First-principles data

Q: What does CHGNet 0.3.0 (machine-learned potential) give for CrNiO3 in R-3, no. 148?
A: The lowest zone-center optical phonon frequency (negative if imaginary) is 154.0 cm-1.

Task: estimate the PBEsol result for AgF6Mn in R-3, no. 148.
Answer: average DOS within approximately ±0.2 eV of the Fermi level 0.664 states/eV per atom, degree of spin polarisation around E_F 99.45 % and largest local spin magnetic moment μ_spin 2.252 Bohr magnetons